DFT results

polar Pca2₁ phase of HfO₂ with 12.5 cat.% Al and 6.25 cat.% Mo, stress-free, one quasi-random Hf26Al4Mo2O64 cell, uniform polarization reversal through the tetragonal structure by r²SCAN+rVV10 (remark: the tetragonal structure is distorted) → mean anion displacement relative to the cations 0.419 angstrom, average dynamical charge per anion along the switching path -1.90 e
polar Pca2₁ phase of Hf₀.₅Zr₀.₅O₂ with 12.5 cat.% Ta and N on 6.25% of anion sites, stress-free, one quasi-random Hf14Zr14Ta4O60N4 cell, uniform polarization reversal with the polar and spacer layers swapping roles by r²SCAN+rVV10 → mean anion displacement relative to the cations 0.574 angstrom, average dynamical charge per anion along the switching path -2.02 e
polar orthorhombic (Pca21) ZrO2 with Er on 6.25% of the cation sites and compensating vacancies on 1.56% of the O sites, (001) film at -2% biaxial strain, one quasi-random Zr30Er2O63 cell, uniform polarization reversal with oxygen crossing the cation planes, through Pbcm by r²SCAN+rVV10 → mean anion displacement relative to the cations 0.707 angstrom, average dynamical charge per anion along the switching path -1.96 e
polar orthorhombic Hf₀.₅Zr₀.₅O₂ (space group 29) with cation-site Sr at 3.12% and compensating O vacancies on 1.56% of the O sublattice, (111) film at +2% biaxial strain, one quasi-random Zr16Hf15SrO63 cell, uniform polarization reversal with oxygen crossing the cation planes, through Pbcm by r²SCAN+rVV10 → mean anion displacement relative to the cations 0.745 angstrom, average dynamical charge per anion along the switching path -2.03 e